Calculated properties

* orthorhombic GaAgTe2 in Amm2, no. 38, -2.4% [010] uniaxial strain: GGA-PBEsol density of electronic states g(E) within roughly 0.4 eV on either side of the Fermi level 0.260 states/eV per atom, strain-induced change in total energy 1.796 meV atom⁻¹, σ_uniaxial (tensile > 0) -0.814 GPa